Q: What does r²SCAN+rVV10 give for Au2EuCl8 (I422, #97)?
A: The mean Bader charge on europium atoms is 1.81 e, the mean Bader charge on gold atoms is 0.84 e and the mean Bader charge on chlorine atoms is -0.44 e.

Task: estimate the r²SCAN+rVV10 result for BiBrCl4 (C2/c, #15).
Answer: mean Bader charge on bismuth atoms 1.76 e, mean Bader charge on bromine atoms 0.14 e and mean Bader charge on chlorine atoms -0.48 e

Q: What does r2SCAN give for PaTlK2F8 (I-4m2, #119)?
A: The mean Bader charge on potassium atoms is 0.91 e, the mean Bader charge on thallium atoms is 0.91 e, the mean Bader charge on protactinium atoms is 3.28 e and the mean Bader charge on fluorine atoms is -0.75 e.

Q: What does r2SCAN give for ZrSc5P6 (C2/m, #12)?
A: The mean Bader charge on scandium atoms is 1.70 e, the mean Bader charge on zirconium atoms is 1.88 e and the mean Bader charge on phosphorus atoms is -1.73 e.

Q: What does r2SCAN give for Mg4PtCu (I422)?
A: The mean Bader charge on magnesium atoms is 1.35 e, the mean Bader charge on platinum atoms is -3.56 e and the mean Bader charge on copper atoms is -1.83 e.

Task: estimate the r²SCAN+U result for ZnMnP2O7 (P21/c).
Answer: mean Bader charge on zinc atoms 1.46 e, mean Bader charge on manganese atoms 1.62 e, mean Bader charge on phosphorus atoms 3.89 e and mean Bader charge on oxygen atoms -1.55 e

Q: What does r²SCAN+rVV10 give for AgGe5Te6 (C2/m)?
A: The mean Bader charge on silver atoms is 0.19 e, the mean Bader charge on germanium atoms is 0.41 e and the mean Bader charge on tellurium atoms is -0.37 e.

Q: What does r2SCAN give for V2CrIr5 (Pbam)?
A: The mean Bader charge on vanadium atoms is 1.34 e, the mean Bader charge on chromium atoms is 0.94 e and the mean Bader charge on iridium atoms is -0.72 e.

Q: What does r²SCAN+rVV10 give for C8H2Cu2N12O (C2/c, #15)?
A: The mean Bader charge on copper atoms is 1.30 e, the mean Bader charge on carbon atoms is 1.82 e, the mean Bader charge on oxygen atoms is -1.20 e, the mean Bader charge on nitrogen atoms is -1.43 e and the mean Bader charge on hydrogen atoms is 0.61 e.

Q: What does r2SCAN give for AlB2-type magnesium diboride?
A: The mean Bader charge on magnesium atoms is 1.67 e and the mean Bader charge on boron atoms is -0.84 e.

Task: estimate the r2SCAN result for AgSbS2O8 (R-3, #148).
Answer: mean Bader charge on silver atoms 0.81 e, mean Bader charge on antimony atoms 2.19 e, mean Bader charge on sulfur atoms 4.04 e and mean Bader charge on oxygen atoms -1.38 e

Q: What does r²SCAN+rVV10 give for Bi2Au2Ba (P4/nmm, #129)?
A: The mean Bader charge on barium atoms is 1.34 e, the mean Bader charge on gold atoms is -0.77 e and the mean Bader charge on bismuth atoms is 0.10 e.